Simulation summary

| Formula | Symmetry | System | Theory | Remark | Magnetization M [μB per atom] |
|---|---|---|---|---|---|
| Co2Ag2AlAs | No. 156 | - | PBE | doubtful | 0.06 |
| RuCo3GeSi3 | R3 | - | r2SCAN | - | 0.20 |
| Fe3SO6 | R3 | - | LDA | - | 0.40 |
| SnReSe4 | P3m1 | at 4 GPa | LDA | - | 0.13 |